OH-terminated α-cristobalite SiO2(101) with 4.9 single Si-OH groups per nm², band of the Si-O stretch of OH bonded to Hf and Si (one mode per cell) at the reacting site after the step Hf-O-H* + SiH3(NiPr2) → Hf-O-SiH3* + HNiPr2 (earlier: HfCl4 binds at O-H and loses Cl as HCl, then H2O replaces the grafted group's Cl with OH, releasing HCl (three times)), supercell cross-section 1.6 nm²; r²SCAN+rVV10 (remark: such values missed their lab check in r2SCAN+rVV10; the product may have lower forms); harmonic frequency 852 cm-1; harmonic frequency ω of the deuterated analog (D for H) 858 cm-1